Calculated properties

| compound | symmetry | theory | result | measured |
|---|---|---|---|---|
| cubic Ni2AgAl | Fm-3m | DFT-PBEsol | crystal density 8.295 g/cm3; average nearest-neighbor distance 2.541 Å; a 5.867 Å; average distance from the Ag site to its 8 nearest neighbors 2.541 Å | - |
| hexagonal MgAg2 | P63/mmc | DFT-PBEsol | crystal density 7.092 g/cm3; average nearest-neighbor distance 2.821 Å; a 5.461 Å; c lattice constant 8.705 Å; closest interatomic contact involving silver 2.664 Å | - |
| InGaSbAs | P3m1 | DFT-PBEsol | crystal density 5.559 g/cm3; average nearest-neighbor distance 2.607 Å; a 4.290 Å; c lattice constant 7.144 Å; average distance from the Sb site to its 4 nearest neighbors 2.716 Å | - |
| Ba2ZrTiO6 | Pmm2 | DFT-PBEsol | crystal density 6.162 g/cm3; average nearest-neighbor distance 2.134 Å; a 4.093 Å; b-axis lattice constant 8.091 Å; c lattice constant 4.148 Å; average distance from the Ba site to its 8 nearest neighbors 2.858 Å | - |
| tetragonal InScN2 | P-4m2 | DFT-PBEsol | crystal density 5.283 g/cm3; average nearest-neighbor distance 2.107 Å; a 3.493 Å; c lattice constant 4.837 Å; average distance from the In site to its 4 nearest neighbors 2.162 Å | - |
| Au3Al2GaS6 | Cm | DFT-PBEsol | crystal density 5.818 g/cm3; average nearest-neighbor distance 2.303 Å; a 6.927 Å; b-axis lattice constant 12.04 Å; c lattice constant 6.632 Å; lattice parameter β (conventional cell) 110.7 ° | - |
| rhombohedral Pb2SSe | R-3m | DFT-PBE | crystal density 7.644 g/cm3; average nearest-neighbor distance 3.037 Å; a 4.321 Å; c lattice constant 21.18 Å; closest interatomic contact involving lead 3.017 Å | - |
| PbH4 | Cmcm | DFT-PBEsol | crystal density 6.102 g/cm3; average nearest-neighbor distance 1.129 Å; a 3.914 Å; b-axis lattice constant 11.93 Å; c lattice constant 4.926 Å; average distance from the Pb site to its 3 nearest neighbors 2.892 Å | - |
| tetragonal CdGeBi2 | I-42d | DFT-r2SCAN | crystal density 7.186 g/cm3; average nearest-neighbor distance 2.796 Å; a 6.623 Å; c lattice constant 12.71 Å; average distance from the Bi site to its 4 nearest neighbors 2.831 Å | - |
| rhombohedral Li2MgSiGe2 | R3m | DFT-PBE | crystal density 3.077 g/cm3; average nearest-neighbor distance 2.558 Å; a 4.313 Å; c lattice constant 21.26 Å; average distance from the Si site to its 10 nearest neighbors 2.903 Å | - |
| BaInBi | P63/mmc | DFT-PBEsol | crystal density 7.043 g/cm3; average nearest-neighbor distance 3.275 Å; a 5.224 Å; c lattice constant 9.201 Å; average distance from the In site to its 3 nearest neighbors 3.016 Å | - |
| hexagonal cadmium selenide (CdSe) | P-6m2 | PBE+D3(BJ) | crystal density 6.792 g/cm3; average nearest-neighbor distance 2.866 Å; a 3.917 Å; c lattice constant 3.521 Å; closest interatomic contact involving cadmium 2.866 Å | CdSe (P63mc): density 5.75 g/cm³ (300 K) |